Computed values

[r2SCAN with HSE06 band edges] defect chalcopyrite Al2Se4Zn, Al on the Zn site, in the growth limit that most favours this defect (remark: further charges may be stable): formation energy with the Fermi level at midgap = -0.38 eV
[DFT-r2SCAN] CTi2 (Fd-3m), neutral missing Ti atom, Ti-rich limit: formation energy E_f = 5.01 eV
[DFT-r2SCAN] Ca2ScRuO6 (P21/c), (010) surface, ending in O over O and Ca, from the bulk band edges: E_vac − E_CBM = 4.91 eV
[r2SCAN with HSE06 band edges] Mg2O7V2 (P-1), missing O atom, Wyckoff position 2i (0.32, 0.26, 0.23) (remark: further charges may be stable): PL band width W(300 K) for hole capture by the +1 state = 0.70 eV
[r2SCAN with HSE06 band edges] CaZnF4 (I41/a), Al on Zn's site, in the growth that favours it most: defect formation energy at the valence band maximum (q = +1) = -4.75 eV, defect formation energy at the valence band maximum (q = 0) = 1.85 eV, defect formation energy at the valence band maximum (q = -1) = 9.24 eV
[DFT-r2SCAN] (101)-oriented CrGaO6Sn surface (P4_2nm), O-terminated, with Cr beneath, from the bulk band edges: ionisation energy = 7.02 eV
[DFT-r2SCAN] Cu2MgGeSe4 (I-42m), (101) surface, ending in Cu over Se, from the bulk band edges: ionisation energy = 5.45 eV
[DFT-r2SCAN] (210)-oriented AsNiSe surface (P2_13), terminated by Se (out of AsSe), with half a plane of Ni, As (out of AsSe) and Ni beneath: mean in-plane tensile surface stress = 1.9 N/m